Computed values

compound; space group; system; method; minimum surface energy among terminations of the (013) plane [J/m^2]; WF of the (013) termination with the lowest surface energy [eV]
Sc3As2; Pnma; face: (0 1 3); r²SCAN; 0.99; 3.49